When Ga2SbAs (I-42d) is calculated with r²SCAN+rVV10, the vib. free energy (50 K) is 30 meV/atom, the vib. free energy (100 K) is 25 meV/atom, the vib. free energy (200 K) is 5 meV/atom, the vib. free energy (298 K) is -26 meV/atom, the vib. free energy (600 K) is -165 meV/atom and the vib. free energy (1000 K) is -408 meV/atom.
When CH3KO4S (P21/c) is calculated with r²SCAN+rVV10, the vib. free energy (50 K) is 159 meV/atom, the vib. free energy (100 K) is 157 meV/atom, the vib. free energy (200 K) is 147 meV/atom, the vib. free energy (298 K) is 133 meV/atom, the vib. free energy (600 K) is 62 meV/atom and the vib. free energy (1000 K) is -75 meV/atom.
When monoclinic Pb3(PO4)2 (C2/c) is calculated with r²SCAN+rVV10, the vib. free energy (50 K) is 72 meV/atom, the vib. free energy (100 K) is 69 meV/atom, the vib. free energy (200 K) is 53 meV/atom, the vib. free energy (298 K) is 31 meV/atom, the vib. free energy (600 K) is -73 meV/atom and the vib. free energy (1000 K) is -264 meV/atom.
We ran r2SCAN meta-GGA on Hf4CoP (P4/mcc) and found that its vib. free energy (50 K) is 27 meV/atom, its vib. free energy (100 K) is 22 meV/atom, its vib. free energy (200 K) is 0.0 meV/atom, its vib. free energy (298 K) is -33 meV/atom, its vib. free energy (600 K) is -178 meV/atom and its vib. free energy (1000 K) is -430 meV/atom.
When Co21Sn2B6 (Fm-3m) is calculated with r2SCAN meta-GGA, the vib. free energy (50 K) is 49 meV/atom, the vib. free energy (100 K) is 47 meV/atom, the vib. free energy (200 K) is 35 meV/atom, the vib. free energy (298 K) is 14 meV/atom, the vib. free energy (600 K) is -90 meV/atom and the vib. free energy (1000 K) is -285 meV/atom.
We ran r2SCAN meta-GGA on BaZnSnF6 (P3) and found that its vib. free energy (50 K) is 37 meV/atom, its vib. free energy (100 K) is 33 meV/atom, its vib. free energy (200 K) is 15 meV/atom, its vib. free energy (298 K) is -13 meV/atom, its vib. free energy (600 K) is -140 meV/atom and its vib. free energy (1000 K) is -368 meV/atom.
When Ba5OSe4 (I4) is calculated with r²SCAN+rVV10, the vib. free energy (50 K) is 18 meV/atom, the vib. free energy (100 K) is 11 meV/atom, the vib. free energy (200 K) is -18 meV/atom, the vib. free energy (298 K) is -60 meV/atom, the vib. free energy (600 K) is -230 meV/atom and the vib. free energy (1000 K) is -516 meV/atom.
When ZnNiGaO4 (C2/c) is calculated with r²SCAN+U, the vib. free energy (50 K) is 70 meV/atom, the vib. free energy (100 K) is 69 meV/atom, the vib. free energy (200 K) is 62 meV/atom, the vib. free energy (298 K) is 48 meV/atom, the vib. free energy (600 K) is -29 meV/atom and the vib. free energy (1000 K) is -188 meV/atom.
We ran r2SCAN meta-GGA on AgGeSiP3 (Cm) and found that its vib. free energy (50 K) is 47 meV/atom, its vib. free energy (100 K) is 44 meV/atom, its vib. free energy (200 K) is 29 meV/atom, its vib. free energy (298 K) is 6 meV/atom, its vib. free energy (600 K) is -106 meV/atom and its vib. free energy (1000 K) is -312 meV/atom.
We ran r2SCAN meta-GGA on Ta2O5 (Pmmn) and found that its vib. free energy (50 K) is 68 meV/atom, its vib. free energy (100 K) is 67 meV/atom, its vib. free energy (200 K) is 57 meV/atom, its vib. free energy (298 K) is 40 meV/atom, its vib. free energy (600 K) is -49 meV/atom and its vib. free energy (1000 K) is -221 meV/atom.
We ran r2SCAN meta-GGA on LiSmEu2O4 (Pnma) and found that its vib. free energy (50 K) is 50 meV/atom, its vib. free energy (100 K) is 47 meV/atom, its vib. free energy (200 K) is 34 meV/atom, its vib. free energy (298 K) is 12 meV/atom, its vib. free energy (600 K) is -95 meV/atom and its vib. free energy (1000 K) is -294 meV/atom.
When MgZrRhAl (F-43m) is calculated with r2SCAN meta-GGA, the vib. free energy (50 K) is 40 meV/atom, the vib. free energy (100 K) is 37 meV/atom, the vib. free energy (200 K) is 23 meV/atom, the vib. free energy (298 K) is -1 meV/atom, the vib. free energy (600 K) is -117 meV/atom and the vib. free energy (1000 K) is -330 meV/atom.